| Compound | Symmetry | Case | Functional | γ_avg [J m⁻²] | Average tensile surface stress (τ_11 + τ_22)/2 [N/m] |
|---|---|---|---|---|---|
| LaPt3Ga4(100) surface | P4/mmm, tetragonal | terminated by LaPtGa2 over Pt2Ga2 and, on the other side, terminated by Pt2Ga2 over LaPtGa2 | DFT (r2SCAN) | 1.19 | 0.8 |